Calculations on the (001) surface of Ru2Rh (space group C2/c) (8.5 Å film) with r2SCAN yield a density of states within about 0.2 eV of the Fermi level of 1.120 states/eV per atom.
Calculations on O replacing N (site 2 of 3) in B4N3P (space group Cm) (1 out of 12) with MACE-MPA-0 (machine-learned potential) yield a substitution energy of -1.48 eV.
With r2SCAN, we obtain for the (100) surface of CoNi2Si6 (space group I4/mmm) (5.7 Å film) a work function of 5.05 eV.
With WC, we obtain for Cd2MgSeTe2 (space group P3m1) a mean electron mass of 0.09 electron masses.
With PBE, we obtain for the (11-20) surface plane of IPZn2 (space group R3m) (8.1 Å thick film) an electron affinity of 3.45 eV.
With SCAN, we obtain for the (10-10) surface plane of 4H-silicon carbide (space group P6_3mc) (10.7 Å slab, dangling bonds saturated with H) an electron affinity of 2.23 eV.
Calculations on MoSi4W (space group Cmme) with PBE yield a volume of 13.7 Å³ per atom.
Calculations on a two-dimensional structure of Br3Cd2Cl with PBE0@PBE yield an electron affinity of 3.25 eV.
Calculations on a neutral single vacancy (site 2 of 2) in carbon (C) (space group C2/m) (36-atom supercell) with rev-vdW-DF2 yield a mean outward shift of the defect site's first shell of neighbours of 0.047 Å and a largest shift of a host atom of 0.092 Å.
Calculations on the (11-20) surface of HgZnSeTe (space group R3m) (6.6 Å film) with PBE yield an ionization potential of 5.32 eV.
With rev-vdW-DF2, we obtain for a neutral N self-interstitial in rock-salt zirconium nitride (space group Fm-3m) (32-atom cell, Zr-rich growth conditions) (remark: doubtful: it includes the strain energy of another functional's geometry) a defect formation energy of 7.32 eV.
Calculations on a neutral Ti vacancy (site 1 of 2) in O8Ti3V (space group Cmmm) (24-atom supercell) with r2SCAN (remark: doubtful) yield a density of states within about 0.4 eV of the Fermi level of 0.246 states/eV per atom and a spin polarisation near the Fermi level of -65.52 %.
Calculations on the (11-20) surface plane of S3Se2Zn5 (space group R3m) (7.9 Å thick film) with PBE yield an electron affinity of 3.72 eV.
Calculations on a neutral Zr vacancy in Ni4ZnZr (space group F-43m) (24-atom supercell) with LAK yield a density of states within about 0.4 eV of the Fermi level of 0.685 states/eV per atom.
Calculations on N replacing C (site 7 of 8) in C8Si7Sn (space group R3m) (with 4.17% nitrogen) with PBEsol yield a calculated widest gap near the Fermi level of 1.002 eV and a calculated gap between filled and empty levels of 0.000 eV.
With PBE+D3(BJ), we obtain for a sheet of InTe (space group P-6m2) (3 layers) a mean distance to the nearest neighbour of 2.824 Å, a height between the outermost atoms of 22.96 Å and a mean spacing of the layers of 8.688 Å.
With PBE0@PBE, we obtain for a two-dimensional structure of lead selenide (PbSe) (space group Cmcm) (N = 2 layers) a calculated smallest direct gap of 2.212 eV. Measurements on bulk PbSe (rocksalt, Fm-3m) find a smallest direct gap of 0.29 eV (300 K).
With PBEsol, we obtain for AgAlF5K (space group Pmmm) a highest zone-centre vibration of the computed cell of 636.1 cm⁻¹.
With WC, we obtain for a two-dimensional structure of S6SnTiZr a calculated band gap of 0.66 eV.
With PBE0@PBE, we obtain for a two-dimensional structure of GaInS2 (space group R3m) (1-layer) a calculated smallest direct gap of 3.630 eV.
With PET-OMat-S (machine-learned potential), we obtain for a neutral Mg self-interstitial in Mg2S3SeZn2 (space group P3m1) (32-site supercell, all Δμ = 0 relative to the elemental phases) a defect formation energy of 0.99 eV.
Calculations on NiIr (space group P4/mmm) with PBE yield a volume of 12.7 Å³ per atom.
Calculations on Hf3S8Ti (space group P2/m) with PBE+D3(BJ) yield an energy of formation of -1.62 eV per atom.
With PBEsol, we obtain for Cu (space group Fm-3m) a density of states within about 0.2 eV of the Fermi level of 0.290 states/eV per atom and a mean Fermi velocity of 11.06 10⁵ m/s.
With r2SCAN, we obtain for neutral Zr on the Nb site in MoN4NbZr2 (space group Pmm2) (32-site supercell, all Δμ = 0 relative to the elemental phases) a defect formation energy of -1.25 eV.
With PBEsol, we obtain for O replacing N (next to 1 Al and 3 Ga) in AlGaN2 (space group P3m1) (1 out of 16) a calculated widest gap near the Fermi level of 2.262 eV and a calculated gap between filled and empty levels of 0.000 eV.
Calculations on neutral Mg on the Sn site in ilmenite magnesium metastannate (40-atom supercell) with PBEsol yield a net spin moment of the cell of 1.999 μB and a largest spin moment on one atom of 0.194 μB.
With BLYP, we obtain for the (100) surface plane of monoclinic arsenic telluride (20.9 Å thick film) an electron affinity of 3.85 eV.
With PBEsol+D3(BJ), we obtain for AlAs3Ga2 (space group Imm2) a calculated band gap of 0.59 eV.
Calculations on As substituting for Se in a sheet of SnSeTe (25% As) with PW91 (remark: doubtful) yield a work function of 5.01 eV.
With PET-OMat-S (machine-learned potential), we obtain for In2SSe (space group Pmn2_1) (remark: doubtful: it relaxed to a cell whose proportions differ from the given one's by over 8%) an energy of formation of -0.50 eV per atom.
With PBE, we obtain for a neutral Si-on-Se antisite in a sheet of HgSiCSe (under +1.5% of biaxial strain in its plane, 36-atom cell) (remark: doubtful) a work function of 4.30 eV.